Computed values

Formula	Symmetry	System	Theory	Remark	Result
clean Cu(111)	-	C atom (bonded to 3 H and N; one of 6 alike) of intact adsorbed SiMe(NMe2)3, coverage 1.14 per nm²	r2SCAN on r2SCAN+rVV10 geometries	the hole is probably overscreened in this small cell	Bader atomic charge q(C) in the core-hole final state, hole charge counted -0.82 e; screening electrons gained by the adsorbate with the core hole (Bader count, which overstates charge transfer) 0.43
hydroxylated monoclinic ZrO2(-111), with 4.5 bridging OH per nm²	-	C atom (bonded to 2 H, O and C; one of 4 alike) of intact adsorbed Si(OEt)4, coverage 0.75 per nm²	r2SCAN on r2SCAN+rVV10 geometries	a bond of the surface opens	ground-state Bader charge of C 0.47 e; Bader atomic charge q(C) in the core-hole final state, hole charge counted -0.59 e; screening electrons gained by the adsorbate with the core hole (Bader count, which overstates charge transfer) 0.12; spread of the C 1s initial-state shifts across like atoms (highest minus lowest) 0.42 eV
(101) surface of α-cristobalite SiO2 with a single-silanol density of 4.9 nm⁻²	-	C atom (in C5CrO5; bonded to O and Cr; C-O 1.15 Å, C-Cr 1.83 Å) of the adsorbed product of the step Cr(CO)6 → Cr(CO)5* + CO, coverage 0.61 per nm²	r2SCAN on r2SCAN+rVV10 geometries	the product may have lower forms	ground-state Bader charge of C 0.88 e
amorphous Si2N2O with 1.7 NH2, 3.4 OH and 3.4 NH per nm²	-	C atom (in CO; bonded to O, and to N and Si of the surface) of reacted CO (turned into CH2NO (with NH2 from the slab, on Si)), coverage 0.85 per nm²	r2SCAN on r2SCAN+rVV10 geometries	one small patch, and a learned potential made the glass; the surface is metastable, as it has a lower form; other products may be lower	ground-state Bader charge of C 0.87 e
clean W(110)	-	C atom (in C5H13O2Si; bonded to 2 H and 2 C) of reacted Si(nPr)(OMe)3 (split into C5H13O2Si (on W) and CH3O (on W)), coverage 0.67 per nm²	r2SCAN on r2SCAN+rVV10 geometries	other products may be lower; a charge-transfer final state, so the main line may lie higher	Bader atomic charge q(C) in the core-hole final state, hole charge counted -1.07 e; screening electrons gained by the adsorbate with the core hole (Bader count, which overstates charge transfer) 0.45
clean Ru(0001)	-	C atom (bonded to 3 H and C) of intact adsorbed BuPO3H2, coverage 0.63 per nm²	r2SCAN on r2SCAN+rVV10 geometries	-	ground-state Bader charge of C 0.02 e; Bader atomic charge q(C) in the core-hole final state, hole charge counted -1.11 e; screening electrons gained by the adsorbate with the core hole (Bader count, which overstates charge transfer) 0.29
clean Ta(110)	-	C atom (bonded to 3 H and N; one of 4 alike) of intact adsorbed SiMe2(NMe2)2, coverage 0.81 per nm²	r2SCAN on r2SCAN+rVV10 geometries	at best metastable, as a reacted form is lower	ground-state Bader charge of C 0.26 e; Bader atomic charge q(C) in the core-hole final state, hole charge counted -0.85 e; screening electrons gained by the adsorbate with the core hole (Bader count, which overstates charge transfer) 0.46; spread of the C 1s initial-state shifts across like atoms (highest minus lowest) 0.12 eV
monoclinic hafnia	-	complex of a Mg atom occupying a Hf lattice site and a C atom occupying an O lattice site, charge -2, on the O site with 3 Hf at 2.04 to 2.14 Å, atom: C with 1 O at 1.59 Å and 3 Hf at 2.15 to 2.33 Å, part of the defect	DFT (r2SCAN)	-	ground-state Bader charge of C -0.99 e
4H-silicon carbide	-	complex of a Cl atom occupying a C lattice site and an As atom occupying a Si lattice site, 4H polytype, charge 0, on the Si site with 4 C at 1.89 to 1.90 Å and the C site with 4 Si at 1.88 to 1.90 Å	DFT (r2SCAN)	-	average Bader charge of 3 C atoms 2.3 Å from the defect center -2.27 e; average Bader charge of 2 Si atoms 2.9 Å from the defect center 2.73 e; net atomic charge from Bader analysis for one Si atom 3.3 Å from the center of the defect 1.95 e; average Bader charge of 2 C atoms 3.4 Å from the defect center -2.74 e; average Bader charge of 3 Si atoms 3.6 Å from the defect center 2.73 e; average Bader charge of 3 C atoms 4.2 Å from the defect center -2.73 e
hydroxylated α-Al2O3(0001), with 15.3 bridging OH per nm²	-	C atom (in a molecule with no bond to the surface; bonded to 3 C and Pt) of intact adsorbed Pt(MeCp)Me3, coverage 0.73 per nm²	r2SCAN on r2SCAN+rVV10 geometries	-	ground-state Bader charge of C -0.11 e; Bader atomic charge q(C) in the core-hole final state, hole charge counted -1.20 e; screening electrons gained by the adsorbate with the core hole (Bader count, which overstates charge transfer) 0.06
Os (osmium)	#194	interstitial C diffusion, at the highest saddle for diffusion in three dimensions, C next to 3 Os	DFT (r2SCAN)	-	partial charge on carbon from Bader analysis -0.72 e; C Bader volume 6.8 Å3
clean Mo(110)	-	C atom (bonded to 3 H and O) of intact adsorbed Hf(MeCp)2Me(OMe), coverage 0.65 per nm²	r2SCAN on r2SCAN+rVV10 geometries	partly dissociated, with a bond stretched by over 18%; at best metastable, as a reacted form is lower	ground-state Bader charge of C 0.48 e; Bader atomic charge q(C) in the core-hole final state, hole charge counted -0.60 e; screening electrons gained by the adsorbate with the core hole (Bader count, which overstates charge transfer) 0.59
bare Ge(100) in the p(2×2) buckled-dimer reconstruction	-	C atom (bonded to 3 H and C; 2.1 Å above the adsorbate-free surface's top heavy atom; one of 2 alike) of intact adsorbed AlEt3, coverage 0.78 per nm²	r2SCAN on r2SCAN+rVV10 geometries	at best metastable, as a reacted form is lower	ground-state Bader charge of C 0.10 e; Bader atomic charge q(C) in the core-hole final state, hole charge counted -1.11 e; screening electrons gained by the adsorbate with the core hole (Bader count, which overstates charge transfer) 0.18; spread of the C 1s initial-state shifts across like atoms (highest minus lowest) 0.44 eV
(0001)-oriented β-Si3N4 with surface concentrations of 6.0 × 10¹⁴ NH2/cm² and 6.0 × 10¹⁴ NH/cm²	-	C atom (in C6H18N3Zr; bonded to 3 H and C; one of 2 alike) of the adsorbed product of the step N-Zr(NEtMe)3* + NH3 → N-Zr(NH2)(NEtMe)2* + HNEtMe (earlier: Zr(NEtMe)4 binds at N-H and loses NEtMe as HNEtMe), coverage 0.67 per nm²	r2SCAN on r2SCAN+rVV10 geometries	the product may have lower forms	ground-state Bader charge of C 0.00 e; Bader atomic charge q(C) in the core-hole final state, hole charge counted -1.08 e; screening electrons gained by the adsorbate with the core hole (Bader count, which overstates charge transfer) 0.08; spread of the C 1s initial-state shifts across like atoms (highest minus lowest) 0.15 eV
Si(100)-(2×1):H with H–Si–Si–H dimers	-	C atom (in C6H14O3V; bonded to 3 H and C; one of 4 alike) of the adsorbed product of the step Si-H* + VO(OiPr)3 → Si-VO(OiPr)2* + iPrOH, coverage 0.85 per nm²	r2SCAN on r2SCAN+rVV10 geometries	the product may have lower forms	ground-state Bader charge of C 0.12 e; Bader atomic charge q(C) in the core-hole final state, hole charge counted -1.11 e; screening electrons gained by the adsorbate with the core hole (Bader count, which overstates charge transfer) 0.22; spread of the C 1s initial-state shifts across like atoms (highest minus lowest) 0.05 eV
clean Cu2O(111) surface	-	C atom (in C8H21N2Si; bonded to 2 H, N and C; one of 4 alike) of reacted SiH2(NEt2)2 (split into C8H21N2Si (on Cu and O) and H (on Cu)), coverage 0.81 per nm²	r2SCAN on r2SCAN+rVV10 geometries	another termination may be more stable; the surface is metastable, as it has a lower form; includes a rearrangement of the slab; other products may be lower	ground-state Bader charge of C 0.39 e; Bader atomic charge q(C) in the core-hole final state, hole charge counted -0.72 e; screening electrons gained by the adsorbate with the core hole (Bader count, which overstates charge transfer) 0.18; spread of the C 1s initial-state shifts across like atoms (highest minus lowest) 0.38 eV
hydroxylated anatase TiO2(001), with 4.7 terminal OH per nm²	-	C atom (bonded to 2 H and 2 C) of intact adsorbed EtCOOH, coverage 0.78 per nm²	r2SCAN on r2SCAN+rVV10 geometries	the real surface's full reconstruction is left out	ground-state Bader charge of C 0.01 e; Bader atomic charge q(C) in the core-hole final state, hole charge counted -1.07 e; screening electrons gained by the adsorbate with the core hole (Bader count, which overstates charge transfer) 0.13